Simulation summary

With B3LYP-D4/C-PCM with 12 explicit outer waters, we obtain for [Cu(C₂H₃N₃)₂(H₂O)]⁺ in aqueous solution (T-shaped, singlet, ligand bound by 2 ring N, protonated at ring N ×2; ligand, in any protonation state: 1,2,4-triazole) an average distance between Cu and the coordinating ring N of the ligand of 1.921 angstrom, an average Cu–O distance to the coordinated water molecules of 2.366 angstrom, a number of H-bonds donated by the solute to the outer waters of 3 and a hydrogen-bond number N_HB (donor: outer waters, acceptor: solute) of 2.
Calculations on a free-standing (001) slab of polar orthorhombic (Pca21) HfO₂ with 2 cation layers (polar axis c, with 2 H2O taken up on each face per 26 Å² cell, faces named by its polarization as cut) with PBEsol on r2SCAN+rVV10 geometries (remark: not checked against measurements; the film left that phase as it relaxed, and what it became depends on the search; sensitive to the arrangement of H) yield an electron potential energy in vacuum outside the positive polar surface minus that outside the negative one of 0.00 eV.
With optB88-vdW on rev-vdW-DF2 geometries, we obtain for an ordered monolayer of the phosphonic acid C18H39O3P (R-PO(OH)2 → RPO3H* + ½ H2, R = octadecyl) on bare Mo(110) surface (4.09 molecules per nm², 2 per cell) (remark: not checked against measurements) an average reaction energy per adsorbate (uncoated surface and gas as reference, negative = favourable) of -4.93 eV.
Calculations on the vacancy-vacancy pair (Vac(Si)–Vac(Ge)) in zinc-blende Si₀.₅Ge₀.₅ (an ordered alloy, charge +1, spin 1/2, about Cs symmetry, nucleus: Si with 4 Ge at 2.40 Å, 11.74 Å from the atom with the most spin) with DD-PBE0 on HSE06 geometries (remark: rough, as it's sensitive to the k-mesh; the isotropic part lacks core polarization) yield an isotropic hyperfine constant a(²⁹Si) of -11.0 MHz and a ²⁹Si anisotropic hyperfine parameter b (with A∥ = a + 2b) of -0.82 MHz.